Calculated properties

sodium manganese chromium selenide (Na2MnCr2Se6) in No. 12, at 600 kelvin / r2SCAN / median v_g (heat carriers, lowest-κ direction) 0.86 km s⁻¹ / τ_median of heat carriers along the axis of smallest κ 2.7 ps
CaFe2O4-type SrY2O4, at 300 kelvin / r2SCAN / v_median of heat carriers along the axis of largest κ 2.2 km s⁻¹ / median lifetime of phonons carrying heat along the best-conducting direction 3.1 ps
Ge3O4 in P42/mbc, at 300 K / r2SCAN / v_median of heat carriers along the axis of largest κ 2.7 km s⁻¹ / median lifetime of phonons carrying heat along the best-conducting direction 27 ps
ordered Mg0.5Hg0.5S in No. 8, at 300 kelvin / r2SCAN / median v_g (heat carriers, lowest-κ direction) 0.91 km s⁻¹ / τ_median of heat carriers along the axis of smallest κ 9.3 ps
RbCuHfSe2S in No. 63, at 300 kelvin / r2SCAN / median v_g (heat carriers, lowest-κ direction) 1.1 km s⁻¹ / τ_median of heat carriers along the axis of smallest κ 12 ps
thallium tin oxide (Tl2SnO3) in No. 62, at 300 kelvin / r2SCAN / median v_g (heat carriers, lowest-κ direction) 0.99 km s⁻¹ / τ_median of heat carriers along the axis of smallest κ 7.6 ps
BaSrAg2Se2F2 in P4mm, at 300 K / r2SCAN / v_median of heat carriers along the axis of largest κ 1.3 km s⁻¹ / median lifetime of phonons carrying heat along the best-conducting direction 1.8 ps
barium yttrium indium selenide (Ba2YInSe5) in No. 36, at 300 kelvin / r2SCAN+rVV10 / median v_g (heat carriers, lowest-κ direction) 1.2 km s⁻¹ / τ_median of heat carriers along the axis of smallest κ 19 ps